{"compound": "amorphous multicomponent oxide with In, Ga and Zn cations in a mole ratio of 1:1:2", "system": "O atom (bonded to 1 Ga and 2 Zn; 3.22 Å from the defect) at an O vacancy (charge +2; the missing O was bonded to 1 Ga and 3 Zn; nearest metals Zn at 2.2 Å, Zn at 2.3 Å, Zn at 2.3 Å, Ga at 2.7 Å and Zn at 3.2 Å)", "method": "LAK on r²SCAN geometries", "remark": "such values missed their lab check; a learned potential made the glass", "quadrupole coupling C_Q of ¹⁷O [MHz]": 4.32}
{"compound": "In-Zn-O in the amorphous phase (In:Zn at. ratio 1:1)", "system": "O atom (bonded to 1 In and 3 Zn; 3.13 Å from the defect) at an O vacancy with one H 2.3 Å away (charge -1; as H on metal; the missing O was bonded to 1 In and 3 Zn; the metals nearest to the vacant site are In at 1.9 Å, Zn at 2.0 Å, Zn at 2.2 Å, Zn at 2.2 Å and In at 3.0 Å)", "method": "LAK on r²SCAN geometries", "remark": "such values missed their lab check; a learned potential made the glass; it may ionize in a larger cell; metals trap two of the electrons, and in HSE06 such forms are almost never as stable as charge +1", "quadrupole coupling C_Q of ¹⁷O [MHz]": -1.50}
{"compound": "In-Zn-O in the amorphous phase (In:Zn at. ratio 1:2)", "system": "O atom (bonded to 1 In and 3 Zn; 3.81 Å from the defect) at interstitial H (charge +1; as a hydroxyl; nearest metals Zn at 2.3 Å, Zn at 2.4 Å, Zn at 2.5 Å, In at 2.6 Å and Zn at 2.7 Å)", "method": "r²SCAN", "remark": "such values missed their lab check; a learned potential made the glass; includes a lasting rearrangement of the glass", "quadrupole coupling C_Q of ¹⁷O [MHz]": -2.34, "field-gradient asymmetry η": 0.70}
{"compound": "Ga-Zn-O in the amorphous phase (Ga:Zn at. ratio 2:1)", "system": "O atom (bonded to 2 Ga and 1 Zn at 1.84 to 2.10 Å) (the higher in coupling of 2 such), defect-free, quenched sample 6", "method": "HSE06 on r²SCAN geometries", "remark": "such values missed their lab check; a learned potential made the glass", "quadrupole coupling C_Q of ¹⁷O [MHz]": 4.50}
{"compound": "a-Ga2O3", "system": "O atom (bonded to 3 Ga at 1.82 to 2.03 Å), defect-free, quenched sample 8", "method": "HSE06 on r²SCAN geometries", "remark": "such values missed their lab check; a learned potential made the glass", "quadrupole coupling C_Q of ¹⁷O [MHz]": 5.07}
{"compound": "amorphous multicomponent oxide with In, Ga and Zn cations in a mole ratio of 2:1:2", "system": "O atom (bonded to 2 In and 2 Zn; 3.02 Å from the defect) at an O vacancy (charge 0; the missing O was bonded to 1 Ga and 3 Zn; nearest metals Zn at 1.2 Å, Ga at 1.9 Å, Zn at 2.3 Å, Zn at 2.6 Å and Zn at 3.6 Å)", "method": "HSE06 on r²SCAN geometries", "remark": "such values missed their lab check; a learned potential made the glass", "quadrupole coupling C_Q of ¹⁷O [MHz]": 3.73}
{"compound": "amorphous Ga-Zn oxide (Ga:Zn = 1:5)", "system": "O atom (bonded to 4 Zn; 2.37 Å from the defect) at interstitial H (charge +1; as a hydroxyl; nearest metals Zn at 2.3 Å, Zn at 2.3 Å, Zn at 2.5 Å, Zn at 2.6 Å and Zn at 2.6 Å)", "method": "r²SCAN", "remark": "such values missed their lab check; a learned potential made the glass", "quadrupole coupling C_Q of ¹⁷O [MHz]": 2.86, "field-gradient asymmetry η": 0.81}
{"compound": "amorphous Ga-Zn oxide (Ga:Zn = 5:1)", "system": "O atom (bonded to 1 Ga and 2 Zn; 2.58 Å from the defect) at interstitial H (charge -1; as a hydroxyl; nearest metals Ga at 2.4 Å, Ga at 2.6 Å, Zn at 2.7 Å, Ga at 3.0 Å and Ga at 3.2 Å)", "method": "HSE06 on r²SCAN geometries", "remark": "such values missed their lab check; a learned potential made the glass; metals trap two of the electrons; includes a lasting rearrangement of the glass", "quadrupole coupling C_Q of ¹⁷O [MHz]": 4.88}
{"compound": "amorphous In-Ga-Zn oxide (In:Ga:Zn = 3:2:1)", "system": "O atom (bonded to 3 In at 2.07 to 2.18 Å), defect-free, quenched sample 6", "method": "HSE06 on r²SCAN geometries", "remark": "such values missed their lab check; a learned potential made the glass", "quadrupole coupling C_Q of ¹⁷O [MHz]": 5.46}
{"compound": "amorphous In-Ga oxide (In:Ga = 1:2)", "system": "O atom (bonded to 1 In and 2 Ga at 1.85 to 2.06 Å), defect-free, quenched sample 5", "method": "r²SCAN", "remark": "such values missed their lab check; a learned potential made the glass", "quadrupole coupling C_Q of ¹⁷O [MHz]": 6.75, "field-gradient asymmetry η": 0.47}
{"compound": "amorphous In-Zn oxide (In:Zn = 5:1)", "system": "O atom (bonded to 3 In; 2.57 Å from the defect) at an O vacancy holding one H (charge -1; as H on metal; the missing O was bonded to 3 In; nearest metals In at 1.7 Å, In at 2.0 Å, In at 2.3 Å, In at 2.9 Å and Zn at 3.4 Å)", "method": "r²SCAN", "remark": "such values missed their lab check; a learned potential made the glass; the structure isn't a minimum in HSE06; it may ionize in a larger cell; metals trap two of the electrons, and in HSE06 such forms are almost never as stable as charge +1", "quadrupole coupling C_Q of ¹⁷O [MHz]": 6.12, "field-gradient asymmetry η": 0.30}
{"compound": "amorphous In-Ga-Zn oxide (In:Ga:Zn = 1:3:6)", "system": "O atom (bonded to 1 In and 3 Zn at 1.95 to 2.16 Å), defect-free, quenched sample 5", "method": "r²SCAN", "remark": "such values missed their lab check; a learned potential made the glass", "quadrupole coupling C_Q of ¹⁷O [MHz]": 2.07, "field-gradient asymmetry η": 0.73}
{"compound": "a-In2O3", "system": "O atom (bonded to 3 In; 3.99 Å from the defect) at an O vacancy holding one H (charge +1; as H on metal; the missing O was bonded to 4 In; nearest metals In at 2.0 Å, In at 2.1 Å, In at 2.2 Å, In at 2.9 Å and In at 3.5 Å)", "method": "HSE06 on r²SCAN geometries", "remark": "such values missed their lab check; a learned potential made the glass", "quadrupole coupling C_Q of ¹⁷O [MHz]": 5.14}
{"compound": "amorphous In-Ga-Zn oxide (In:Ga:Zn = 2:3:1)", "system": "O atom (of a hydroxyl; neighbours Ga at 1.90 Å (which has 4 O), In at 2.25 Å (6 O), Zn at 2.25 Å (5 O); H at 0.970 Å; 0.97 Å from the defect) at an O vacancy holding two H (charge +2; as one H on metal and a hydroxyl; the missing O was bonded to 1 In, 2 Ga and 1 Zn; nearest metals Ga at 1.8 Å, Ga at 2.3 Å, In at 2.4 Å, Zn at 2.8 Å and Ga at 3.4 Å)", "method": "r²SCAN", "remark": "such values missed their lab check; a learned potential made the glass", "quadrupole coupling C_Q of ¹⁷O [MHz]": -6.40, "field-gradient asymmetry η": 0.27}
{"compound": "In-Zn-O in the amorphous phase (In:Zn at. ratio 1:5)", "system": "O atom (bonded to 4 Zn; 3.26 Å from the defect) at an O vacancy (charge 0; the missing O was bonded to 1 In and 3 Zn; nearest metals Zn at 1.3 Å, Zn at 1.5 Å, Zn at 2.1 Å, In at 2.6 Å and In at 3.4 Å)", "method": "LAK on r²SCAN geometries", "remark": "such values missed their lab check; a learned potential made the glass; includes a lasting rearrangement of the glass; the sign means little, as η is near 1", "quadrupole coupling C_Q of ¹⁷O [MHz]": -1.77}
{"compound": "Ga-Zn-O in the amorphous phase (Ga:Zn at. ratio 1:1)", "system": "O atom (bonded to 3 Ga and 1 Zn at 1.85 to 2.18 Å), defect-free, quenched sample 5", "method": "r²SCAN", "remark": "such values missed their lab check; a learned potential made the glass", "quadrupole coupling C_Q of ¹⁷O [MHz]": 3.16, "field-gradient asymmetry η": 0.37}
{"compound": "amorphous In-Ga oxide (In:Ga = 3:1)", "system": "O atom (bonded to 3 In and 1 Ga at 1.95 to 2.35 Å), defect-free, quenched sample 8", "method": "r²SCAN", "remark": "such values missed their lab check; a learned potential made the glass", "quadrupole coupling C_Q of ¹⁷O [MHz]": -1.57, "field-gradient asymmetry η": 0.40}
{"compound": "In-Ga-O in the amorphous phase (In:Ga at. ratio 1:5)", "system": "O atom (bonded to 3 Ga; 2.92 Å from the defect) at an O vacancy (charge 0; the missing O was bonded to 1 In and 2 Ga; nearest metals Ga at 1.3 Å, Ga at 1.8 Å, In at 2.4 Å, Ga at 3.3 Å and Ga at 3.6 Å)", "method": "r²SCAN", "remark": "such values missed their lab check; a learned potential made the glass", "quadrupole coupling C_Q of ¹⁷O [MHz]": 5.74, "field-gradient asymmetry η": 0.21}
{"compound": "a-InGaZnO4", "system": "O atom (bonded to 1 In, 1 Ga and 1 Zn; 3.56 Å from the defect) at an O vacancy with one H 2.1 Å away (charge -1; as H on metal; the missing O was bonded to 1 Ga and 2 Zn; the metals nearest to the vacant site are Zn at 1.4 Å, Ga at 1.6 Å, Zn at 2.8 Å, Zn at 3.4 Å and Zn at 3.6 Å)", "method": "LAK on r²SCAN geometries", "remark": "such values missed their lab check; a learned potential made the glass; metals trap two of the electrons, and in HSE06 such forms are almost never as stable as charge +1", "quadrupole coupling C_Q of ¹⁷O [MHz]": 4.67}
{"compound": "amorphous multicomponent oxide with In, Ga and Zn cations in a mole ratio of 1:4:1", "system": "O atom (bonded to 1 In, 2 Ga and 1 Zn at 1.95 to 2.33 Å), defect-free, quenched sample 7", "method": "r²SCAN", "remark": "such values missed their lab check; a learned potential made the glass", "quadrupole coupling C_Q of ¹⁷O [MHz]": 1.49, "field-gradient asymmetry η": 0.72}
{"compound": "amorphous multicomponent oxide with In, Ga and Zn cations in a mole ratio of 10:1:1", "system": "O atom (bonded to 3 In and 1 Zn; 3.25 Å from the defect) at an O vacancy holding one H (charge +1; as H on metal; the missing O was bonded to 3 In and 1 Zn; nearest metals In at 2.2 Å, In at 2.3 Å, Zn at 2.7 Å, In at 2.7 Å and Zn at 3.6 Å)", "method": "HSE06 on r²SCAN geometries", "remark": "such values missed their lab check; a learned potential made the glass", "quadrupole coupling C_Q of ¹⁷O [MHz]": 3.23}
{"compound": "amorphous multicomponent oxide with In, Ga and Zn cations in a mole ratio of 2:1:1", "system": "O atom (bonded to 3 In and 1 Ga; 2.61 Å from the defect) at an O vacancy holding one H (charge -1; as H on metal; the missing O was bonded to 3 In and 1 Zn; nearest metals In at 1.8 Å, In at 2.1 Å, Zn at 2.2 Å, In at 2.3 Å and Ga at 3.2 Å)", "method": "HSE06 on r²SCAN geometries", "remark": "such values missed their lab check; a learned potential made the glass; it may ionize in a larger cell; metals trap two of the electrons, and in HSE06 such forms are almost never as stable as charge +1", "quadrupole coupling C_Q of ¹⁷O [MHz]": -2.02}
{"compound": "In-Ga-O in the amorphous phase (In:Ga at. ratio 1:1)", "system": "O atom (bonded to 1 In and 2 Ga; 3.70 Å from the defect) at two interstitial H from a split H2 (charge 0; as one H on metal and a hydroxyl; the metals nearest to either H are In at 1.8 Å, Ga at 2.3 Å, In at 2.7 Å, In at 2.7 Å and In at 2.8 Å)", "method": "r²SCAN", "remark": "such values missed their lab check; a learned potential made the glass; the sign means little, as η is near 1", "quadrupole coupling C_Q of ¹⁷O [MHz]": 4.47, "field-gradient asymmetry η": 0.95}
{"compound": "Ga-Zn-O in the amorphous phase (Ga:Zn at. ratio 1:2)", "system": "O atom (of a hydroxyl; neighbours Ga at 1.94 Å (which has 3 O), Zn at 2.10 Å (4 O), Zn at 2.12 Å (4 O); H at 0.981 Å; 0.98 Å from the defect) at interstitial H (charge -1; as a hydroxyl; nearest metals Zn at 2.4 Å, Zn at 2.5 Å, Ga at 2.6 Å, Zn at 2.7 Å and Ga at 3.2 Å)", "method": "r²SCAN", "remark": "such values missed their lab check; a learned potential made the glass; the structure isn't a minimum in HSE06; metals trap two of the electrons, and in HSE06 such forms are almost never as stable as charge +1; includes a lasting rearrangement of the glass", "quadrupole coupling C_Q of ¹⁷O [MHz]": -5.72, "field-gradient asymmetry η": 0.51}